crystal  symmetry  system  theory  remark  result
orthorhombic Ca2MnO4  Pbam, No. 55  (101) face  r2SCAN meta-GGA  -  E_surf 0.97 J/m²
Ca4UON4  I4/m  -  r2SCAN meta-GGA  -  formation energy from the elements -1.83 eV per atom
monoclinic GeSi2O6  C2/c, No. 15  ion: H, by: interstitial, directions: 3  a search for hops corrected in HSE06 (with a learned potential, which alone relaxed some or all structures)  here with no correction for the supercell's size  energy barrier for interstitial hydrogen migration in three dimensions with the HSE06 hybrid functional 0.93 eV
orthorhombic TaCoNi2  Cmcm, No. 63  (001) face  RPBE  -  ΔE_H (RPBE) -0.70 eV; ΔE_N (RPBE) -0.40 eV; RPBE adsorption energy of H relative to that of N -0.30 eV